Within DFT (PBE), LaAu2Ge2 (I4/mmm, no. 139) is found to have a net moment of 0.00 μB/atom. Within r2SCAN+U+rVV10, FeHPO4 (P21, no. 4) is found to have a net moment of 0.00 μB/atom. Li2RhAs (F-43m, no. 216) was studied in DFT (r2SCAN), where its net moment equals 0.00 μB/atom. NaWF4 (C2/c, no. 15) was studied in DFT (r2SCAN), where its net moment equals 0.00 μB/atom. Within DFT (r2SCAN), LiV5O8 (Pmna, no. 53) is found to have a net moment of 0.00 μB/atom. Within DFT (r2SCAN), BeFe2O4 (Fd-3m) is found to have a net moment of 0.00 μB/atom. Within DFT (PBE), NaCr3O8 (C2/m, no. 12) is found to have a net moment of 0.00 μB/atom. Within r2SCAN+rVV10, CsInBr3 (P21/c) is found to have a net moment of 0.00 μB/atom.